With r2SCAN on HSE06 geometries, we obtain for Ti on Mg's site next to a vacancy of Mg in MgO [Fm-3m] (charge -1, spin 1/2, about Cs symmetry, nucleus: Mg with 6 O at 2.09 to 2.12 Å, 3.04 Å from the atom with the most spin, mean of 2 alike) (remark: the isotropic part lacks core polarization) a ²⁵Mg isotropic hyperfine coupling constant of -0.38 MHz and a ²⁵Mg axial hyperfine parameter b (A∥ = a + 2b) of -0.15 MHz.